Calculated properties

compound, symmetry, system, theory, remark, result
first transition state in the aqueous oxidation of the Ge-Si bond of Ge(OH)3-SiH3 (a cluster model of SiGe) by peracetic acid, -, "3 further explicit waters, etchant at 1 mol/L, multistep oxidation; at this point: Si-O forms, Ge-Si breaks and 3 H transfers", ωB97M-V/SMD//B3LYP-D4, -, Wiberg bond order between the central Ge and the leaving Si 0.81; central Ge atomic charge (IAO) 1.26 e; IAO partial charge of the leaving silicon atom 0.55 e
amorphous HfO2 with 6.7 OH per nm², -, "P atom (in C4H10O3P; bonded to 3 O and C) of reacted BuPO3H2 (split into C4H10O3P (on Hf) and H (on O)), coverage 0.42 per nm²", r²SCAN+rVV10, "one small patch, and a learned potential made the glass; other products may be lower", d_min(P–O) 1.52 Å; d_max(P–O) 1.56 Å; internuclear distance of the phosphorus-carbon bond 1.79 Å; perpendicular height above the outermost heavy atom of the adsorbate-free substrate 0.1 Å
amorphous phase of In-Ga-Zn-O with 1:1:2 cation stoichiometry, -, "O atom (bonded to 1 In, 2 Ga and 1 Zn; to 2 Ga and 1 Zn without the defect; 2.40 Å from the defect) at interstitial H (charge -1; as H on metal; nearest metals Ga at 1.7 Å, Zn at 1.8 Å, Zn at 2.3 Å, Ga at 2.4 Å and Ga at 3.5 Å)", HSE06 on r²SCAN geometries, such values missed their lab check; a learned potential made the glass; usually not the lowest form at this charge, C_Q(¹⁷O) 2.03 MHz
InAl3As4, P-43m, "K on In's site, an ordered alloy", HSE06, -, no-phonon line energy for electron trapping by the defect in charge state -1 0.99 eV; relaxation energy for electron capture in charge state -1 0.18 eV; mean energy of the phonons coupled to electron capture by a center of charge -1 36 meV; lower limit on the Huang–Rhys factor for electron capture by a center of charge -1 5.0; classical barrier for electron capture by multiphonon emission at a center of charge -1 0.92 eV; PL peak position for radiative electron capture by the -1 charge state 0.81 eV
reaction Ru(EtCp)(dmpd)* → Ru(dmpd)* + (EtCp)* on Ru(10-15) precovered with 5.9 O per nm², -, "1.69 nm² cell, dmpd: 2,4-dimethylpentadienyl", rev-vdW-DF2, "this method missed its lab check on clean surfaces' barriers; the barrier may be far too high, as the path may not begin at the reactant's lowest pose; the layer rearranges into a higher form than its reference, and a lower one may exist; the search may have missed a lower arrangement of the layer; the clean surface's value is doubtful", "change in apparent activation energy relative to the clean surface, both measured from the gas phase 3.53 eV"
heavily doped BP (F-43m) with 1.56% substitution of P by S ([S] = 6.7×10²⁰ cm⁻³), -, "periodic array of neutral dopants, at the undoped r2SCAN lattice, no spin-orbit coupling", TASK on r²SCAN geometries, not checked against measurements, "zone-folding-corrected Fermi velocity ratio vF(doped)/vF(undoped band) 0.98; unfolded-band spectral weight at kF 95 %; sulfur admixture in the band at the Fermi energy 3.1 %; projection of the pristine host band onto the atom the dopant replaces, at the Fermi surface 1.0 %"
the reaction Co(CH3N(CH2)CH2CH2N(CH3)CH3)Cl2* → CoCl2* + CH3N(CH2)CH2CH2N(CH3)CH3* on Co/Si-terminated CoSi2(110), -, -, harmonic transition-state theory on rev-vdW-DF2, this method missed its lab check on barriers, "base-10 logarithm of the forward reaction rate constant in s⁻¹ at 200 °C 10.6; base-10 logarithm of the forward reaction rate constant in s⁻¹ at 300 °C 11.4; base-10 logarithm of the forward reaction rate constant in s⁻¹ at 400 °C 11.9; log10 kb (s⁻¹ per site, unit coverages) at 300 °C 11.0"
pseudomorphic Si0.5Ge0.5 on Si(001), -, Si atom (bonded to 1 H at 1.58 Å and 3 Si at 2.33 to 2.34 Å; bonded to the added H; 7.7 Å into the Si from the interface) at interstitial H (charge +1; 6.8 Å into the Si from the interface) in a stack, HSE06, one small model of the interface, IAO atomic charge of silicon in the electronic ground state 0.23 e
BN, "F-43m, No. 216", "complex formed by Si at the B position and C at the N position (Si_{B}–C_{N}), charge +1, spin 1/2, about C3v symmetry, nucleus: Si with 3 N at 1.69 Å and 1 C at 1.74 Å, part of the defect, 1.74 Å from the atom with the most spin", PBEsol on HSE06 geometries, probably depends on the cell's size; the isotropic part lacks core polarization, ²⁹Si isotropic hyperfine coupling constant -48.7 MHz; b(²⁹Si) (A∥ = a + 2b) -10.4 MHz
"hydroxylated α-cristobalite SiO2(101) (single silanols, 4.9 OH/nm²)", -, "band of the Si-O stretch of OH bonded to Si (mixed with the motion of the slab's own bonds; bend of OH bonded to Si; the higher in wavenumber of 2 such; one mode per cell) at the reacting site after the step O-HfI3* + H → O-HfI2* + HI (earlier: HfI4 binds at O-H and loses I as HI), 1.6 nm² cell", r²SCAN+rVV10, not checked against measurements; the product may have lower forms, IR intensity per cell with the field normal to the surface 16 km/mol
InGaZnO4 with an amorphous structure, -, "O atom (neighbours Ga at 1.89 Å (which has 4 O), Zn at 1.93 Å (4 O), In at 2.02 Å (4 O); 3.0 Å from the defect) at an O vacancy with one H 4.1 Å away (charge 0; as H on metal; the missing O was bonded to 2 In, 1 Ga and 1 Zn; the metals nearest to the vacant site are In at 1.9 Å, In at 2.1 Å, Zn at 2.2 Å, Ga at 3.3 Å and Ga at 3.4 Å)", r2SCAN, a learned potential made the glass; it may ionize in a larger cell; this form is never the stable one in HSE06, integrated s spin density within the atom's PAW sphere 0.004 electrons; on-site p spin magnetisation within the PAW radius 0.053 electrons
regular germanium-germanium bond close to the Ge(001)/nitrided GeO2 interface, -, "1.1 Å into the Ge from interface 2, total charge 0, reaction: among the atoms of Ge-Ge + NH3, a step that breaks Ge-N, Ge-Ge and N-H and forms Ge-H, Ge-H, Ge-O and Ge-N", RPBE, "one path at one site in one model; a more direct path may be much lower; an end point may not be fully relaxed; more than one step, with one saddle converged; not checked against measurements", "transition-state energy, ETS, with the bare neutral site and NH3 in the gas phase as the energy zero 3.03 eV"
uncoated TiN(100) substrate, -, "ordered monolayer of the alcohol C8H18O (R-OH → RO* + ½ H2, R = octyl), 3.2 molecules per nm², 2 per cell", rev-vdW-DF2, this kind of calculation missed its lab check, "d_SAM (top uncoated-surface atom to top adsorbate atom, excl. H) 7.9 Å"
amorphous Al2O3 with 7.2 OH per nm², -, "C atom (in C16H41HfN4; bonded to 3 H and C; one of 8 alike) of reacted Hf(NEt2)4 (turned into C16H41HfN4 (with H from the slab, on O)), coverage 0.45 per nm²", HSE06 ΔSCF on r²SCAN+rVV10 geometries, "not checked against measurements; one small patch, and a learned potential made the glass; the surface is metastable, as it has a lower form; other products may be lower", core-level C 1s binding-energy shift (relative to C bonded to 3 H and C in gaseous Hf(NEt2)4) -0.13 eV
"hydroxylated monoclinic ZrO2(-111), with 4.5 bridging OH per nm²", -, "surface Zr atom (bonded to 6 O, and to Cl of the adsorbate; 1.5 Å below the adsorbate-free surface's top heavy atom; one of 2 alike) beside intact adsorbed SiHCl3, coverage 0.75 per nm²", r²SCAN on r²SCAN+rVV10 geometries, "at best metastable, as a reacted form is lower; a bond of the surface opens", "ground-state Bader charge of Zr 2.64 e; final-state partial charge on Zr from Bader analysis, including the charge of the core hole 2.68 e; CLS_max − CLS_min for Zr 3d5/2 over like atoms (initial state) 0.11 eV"
the gas-phase protolysis RuOF4 + (CH3)2NNH2 → RuO(CH3N(CH3)NH)F3 + HF, -, -, transition-state theory with Eckart tunneling on ωB97M-V//ωB97X-D3(BJ), "this method missed its lab check on rates; in ωB97M-V at 300 °C it's limited by collisions, so only an upper bound; overstated, as the saddle lies below the reactants", common logarithm of the limiting high-pressure reaction probability per collision at 100 °C 0.0; common logarithm of the limiting high-pressure reaction probability per collision at 200 °C 0.0; common logarithm of the limiting high-pressure reaction probability per collision at 300 °C -0.1; common logarithm of the limiting high-pressure reaction probability per collision at 400 °C -0.4